Simulation summary

Ca2Ti2SnO8 (C2/m), +1.5% uniaxial strain along [001] | HSE06 (remark: doubtful) | electron effective mass: 1.93 m_0
ZnHgMg2Se3S (Cm), at p = 4.5 GPa | GLLB-SC | electron effective mass: 0.19 m_0